a stack of amorphous Al2O3 between Ru(0001) electrodes, interface 1 | PBEsol (remark: one small model of the interface; the same calculation in HSE06 failed its lab check) | metal–dielectric conduction band offset (CBO) relative to EF 1.63 eV
a free-standing (001) film of 10 cation layers cut from rutile (P42/mnm) TiO2, 2×2 cell, with 4 NH3 taken up on each face per 84 Å² cell | r2SCAN+rVV10 (remark: not checked against measurements; sensitive to the arrangement of H; the k-mesh can miss a band edge) | IP (average of both sides) 4.21 eV | E_vac − E_CBM averaged over both faces 1.60 eV | theoretical electronic band gap (counting any surface states) 2.6 eV
low quartz (silicon(IV) oxide), F–H defect pair (F_O–H_i), ground-state structure at each charge state q | DD-r2SCAN (remark: not checked against measurements) | defect relaxation volume for q = 0 27.3 Å^3 | formation energy sensitivity to equibiaxial tensile strain in the (001) plane for the defect with charge 0, ∂E_form/∂ε -119 meV/% | strain derivative of the defect formation energy for uniaxial stress along [100] (tensile strain positive), charge state 0, minimum over defect orientations -73 meV/% | highest slope of formation energy vs. tensile strain among defect orientations, uniaxial stress along [100], charge 0 -22 meV/%
low-density amorphous structure of InGaZnO4 at 5.24 grams per cubic centimetre, O atom (neighbours Zn at 1.96 Å (which has 4 O), Zn at 2.08 Å (4 O), Zn at 2.11 Å (4 O), In at 2.14 Å (5 O)), defect-free, melt-quenched sample 4, broadened by 1 eV, energy scale aligned to the experimental peak of ZnO | r2SCAN with a full core hole (remark: such values missed their lab check; a learned potential made the glass) | O K-edge absorption threshold (taken at a cross-section of 0.25 Mb) 531.70 eV | center of gravity of the O K-edge absorption from 528 to 548 eV 538.24 eV | location of the 1st of 2 maxima in the O K-edge absorption cross-section 534.0 eV | energy of the 2nd of 2 maxima in the oxygen K-edge X-ray absorption spectrum 544.1 eV
titanium at the Σ5 (310)[001] symmetric tilt grain boundary in fcc rhodium, one solute per 0.91 nm² of boundary area | r²SCAN (remark: this method missed its lab check) | minimum segregation energy over all sites, relative to a substitutional site in bulk Rh (negative if bound) -0.18 eV
diamond cubic Si (space group Fd-3m), interstitial Mo, in the growth that favours it most, with chemical potentials relative to the elements of -1.41 eV for Mo | r2SCAN with HSE06 band edges (remark: a lower state may be missing; not checked against measurements) | formation energy at the VBM for charge state +2 3.33 eV | formation energy at the VBM for charge state +1 3.33 eV | formation energy at the VBM for charge state 0 3.70 eV | formation energy at the VBM for charge state -1 4.88 eV | formation energy at the VBM for charge state -2 6.57 eV | E_form (EF at midgap) 3.70 eV
amorphous In-Ga-Zn oxide (In:Ga:Zn = 5:1:3), In atom (bonded to 6 O; 4.00 Å from the defect) at an O vacancy (charge +2; the missing O was bonded to 3 In and 1 Ga; nearest metals In at 2.3 Å, In at 2.3 Å, Ga at 2.5 Å, In at 2.6 Å and In at 3.4 Å) | HSE06 on r2SCAN geometries (remark: such values missed their lab check, which had only other elements; a learned potential made the glass) | ¹¹⁵In quadrupolar coupling constant C_Q -127 MHz
zinc blende Ge0.5Si0.5, N interstitial (N_i) | r2SCAN with HSE06 band edges (remark: a lower state may be missing) | ZPL energy for hole capture by the -1 charge state 0.64 eV | dFC (hole capture, initial charge state -1) 0.20 eV | mean phonon energy Eph for capture of a hole by the -1 charge state 32 meV | lower bound on the Huang–Rhys factor S for hole capture in charge state -1 6.1 | classical activation energy for non-radiative capture of a hole by the defect with charge -1 0.25 eV | luminescence band width at room temperature for capture of a hole by the defect with charge -1 0.25 eV
gas-phase electron-impact dissociative ionization CdCl + e⁻ → Cd⁺ + Cl + 2e⁻ | r2SCAN-D4//ωB97X-D3(BJ) (remark: not checked against measurements) | 0 K thermochemical threshold energy 10.98 eV
rhodium aluminide (RhAl) (space group No. 221), F at a vacancy trap on the Rh sublattice | PBEsol on rescaled r2SCAN geometries (remark: not checked against measurements) | log10 of the vacancy concentration per host atom required to trap 50% of the F at 100 °C -41.4 | log10 of the vacancy concentration per host atom required to trap 50% of the F at 400 °C -23.6 | log10 of the vacancy concentration per host atom required to trap 50% of the F at 800 °C -15.3
Cu2O(100) with 5.6 bridging OH per 100 Å² (model for the native oxide on copper), reaction O-H* + RuO4 → O* and (RuO4·H)*, 1.43 nm² of surface per supercell | rev-vdW-DF2//r2SCAN+rVV10 (remark: r2SCAN+rVV10 missed its lab check on barriers; an electron probably moves on adsorption; its electronic state is in doubt) | barrier height measured from the adsorbed state 0.62 eV
gas-phase dissociative ionization e⁻ + RuCpCl → RuCl⁺ + Cp + 2 e⁻ | B2GP-PLYP-D3(BJ)//ωB97X-D3(BJ) (remark: not checked against measurements) | 0 K thermochemical threshold energy 12.95 eV
aqueous cleavage of the Si-C bond of SiF-CH2 at a corner of the cage Si4(CH2)6, whose other corners bear H (a cluster model of SiC) by acid hydrolysis with H3O⁺, extra explicit H2O: 3, etchant: 1 mol/L, pathway: direct, no adduct | ωB97M-V/SMD//B3LYP-D4 (remark: this method missed its lab check; the change with temperature is unreliable; probably too high, as the hydronium must stay beside the bond) | effective activation Gibbs energy at 80 °C (maximum rise above the lowest preceding minimum, reactants included) 187.2 kJ mol⁻¹ | log10 k (Eyring, per bond, k in s⁻¹, 80 °C, 1 M etchant) -14.8 | effective activation Gibbs energy at 160 °C (maximum rise above the lowest preceding minimum, reactants included) 198.9 kJ mol⁻¹ | log10 k (Eyring, per bond, k in s⁻¹, 160 °C, 1 M etchant) -11.0
isolated neutral Be–Sn atom pair, lowest state found, referenced to the free atoms | scalar-relativistic MP2 (remark: not checked against measurements) | E_int at R = 0.125 Å 9141.8 eV | E_int at R = 0.15 Å 6663.5 eV | E_int at R = 0.2 Å 3960.1 eV | E_int at R = 0.25 Å 2516.9 eV | E_int at R = 0.3 Å 1660.6 eV | E_int at R = 0.35 Å 1138.6 eV
corundum (aluminum(III) oxide), Sr on the Al site (SrAl) | DD-RSH-CAM (remark: a lower state may be missing; a charge may not be stable; this method missed its lab check on levels) | no-phonon line energy for electron trapping by the defect in charge state 0 7.49 eV | reorganization energy for electron capture by the q = 0 defect 1.95 eV | average phonon energy for electron capture in charge state 0 93 meV | lower bound on the Huang–Rhys factor S for electron capture in charge state 0 21.0 | classical electron capture barrier for charge state 0 3.93 eV | vertical emission energy for radiative electron capture by the 0 state 5.54 eV
polar o-Hf0.5Zr0.5O2 with 12.5% of the cations replaced by Ga and 3.12% of the O sites left vacant as compensation, mechanically free, single Hf14Zr14Ga4O62 SQS, monodomain, long axis as 1, polarization as 3, sign of P taken from the fluorite reference | HSE06 (remark: not checked against measurements; the polar phase is strongly distorted) | piezo coefficient d33 -1.9 pm/V | piezo coefficient d31 -4.4 pm/V | piezo coefficient d32 -2.1 pm/V | piezo coefficient d15 -3.6 pm/V | piezo coefficient d24 6.6 pm/V | thin-film piezoelectric coefficient d33,f along c, substrate-clamped -3.57 pm/V